Simulation summary

| compound | symmetry | case | functional | remark | result |
|---|---|---|---|---|---|
| Zr4TaN4 | I4/m | +2% biaxial strain in the (001) plane | DFT-r2SCAN | - | volume 13 Å³ per atom |
| HgPbTe$_2$ | P$\bar{4}$m2 | - | MACE-MPA-0 (machine-learned potential) | - | volume 43 Å³ per atom |
| Hf3SSe5 | P31m | - | r2SCAN+D3(BJ) | - | mean electron mass 0.51 electron masses |
| BrI$_6$Na | R$\bar{3}$m | - | PET-OMat-S (machine-learned potential) | - | elastic constant C44 10.39 GPa; Poisson's ratio (Hill average) 0.331; longitudinal speed of sound in a polycrystal 2.189 km/s; transverse speed of sound in a polycrystal 1.101 km/s; elastic Debye temperature 100.5 K |
| δ′-dititanium nitride | - | +2.4% uniaxial strain along [001] | OFR2 | - | calculated band gap 0.0 eV |
| MoTaTi$_2$ | P4/mmm | on the lattice of Ti2TaFe | MS1 | - | density of states within about 0.2 eV of the Fermi level 1.320 states/eV per atom; mean Fermi velocity 3.877 10⁵ m/s |
| HfMnGa | I4mm | - | MACE-MPA-0 (machine-learned potential) | doubtful: it relaxed to a cell whose proportions differ from the given one's by over 8% | volume 16 Å³ per atom |
| C$_{14}$H$_{12}$N$_2$Se$_4$ | P$\bar{1}$ | - | r2SCAN+D3(BJ) | - | density 2.502 g/cm³; mean distance to the nearest neighbour 1.214 Å; lattice constant a 3.148 Å; lattice constant b 9.327 Å; lattice constant c 12.67 Å; mean distance from the Se site to its first shell of neighbours 1.876 Å |
| C4H9Cl2F3O3PSeSb | P21/c | on the lattice of C4H9Cl2F3O3PSSb | HISS+SOC | - | calculated smallest direct gap 4.960 eV; hole mass (harmonic mean over directions) 3.054 m_e |
| Cl$_6$KNa$_2$Y | R3 | -3% biaxial strain in the (0001) plane | MN12-SX | - | calculated smallest direct gap 6.307 eV |
| PtS2 | R-3m | at 6 GPa | HSE06+D3 | - | calculated smallest direct gap 1.912 eV |
| AlInO$_3$ | R3c | -1.5% biaxial strain in the (0001) plane, other dimensions held | DFT-HSE06 | - | calculated smallest direct gap 4.317 eV; hole mass (harmonic mean over directions) 2.330 m_e |
| CaCdOS | P6$_3$mc | - | MACE-MPA-0 (machine-learned potential) | - | energy of formation -1.8 eV per atom |
| NbSbTi | P4/nmm | - | r2SCAN+rVV10 | doubtful: it includes the strain energy of another functional's geometry | energy relative to the I4mm structure 18.70 meV/atom |
| Zr4Pd4In2BiSb | I-4 | +1.5% biaxial strain in the (001) plane | DFT-PBEsol | - | volume 22 Å³ per atom |
| CoFe$_6$Ni$_5$ | P2/m | at 3 GPa | DFT-PBEsol | - | net moment 1.6 μB per atom |
| aluminium diboride | P6/mmm | +2% uniaxial strain along [1-100], other dimensions held | DFT-HSE06 | - | calculated band gap 0.0 eV |
| Al$_3$CuP$_2$S$_2$ | P$\bar{4}$m2 | - | SCAN+rVV10 | - | hole mass (harmonic mean over directions) 0.785 m_e |
| In3Se4 | R-3m | -1.2% uniaxial strain along [1-100] | HSE12s | - | density of states within about 0.2 eV of the Fermi level 0.150 states/eV per atom |
| ordered Hg$_{0.5}$Zn$_{0.5}$Se$_{0.5}$Te$_{0.5}$ | C2 | P1 order with 50% unlike pairs | r2SCANh | doubtful: it includes the strain energy of another functional's geometry | energy relative to the Cc order 16.07 meV/atom |
| Mg6Cd2Zn4Te3Se9 | Pm | - | DFT (LDA) | doubtful: it includes the strain energy of another functional's geometry | energy of formation -0.8 eV per atom |
| SeTeZr | P2$_1$/m | at 2 GPa | r2SCAN+D3(BJ) | - | longest distance from Te to its first shell of neighbours 2.890 Å; change in volume -6.395 % |
| Co$_3$NiPd$_2$ | Imma | - | DFT-r2SCAN | - | density of states within about 0.4 eV of the Fermi level 0.800 states/eV per atom; spin polarisation near the Fermi level -66.12 %; largest spin moment on one atom 2.136 μB |
| OTi$_6$Tl$_2$ | Fm$\bar{3}$m | - | DFT-PBEsol | - | shear modulus (Hill average) 52.11 GPa; Young's modulus (Hill average) 139.0 GPa; elastic constant C11 170.0 GPa; elastic constant C12 124.4 GPa; elastic constant C44 89.75 GPa; Poisson's ratio (Hill average) 0.334 |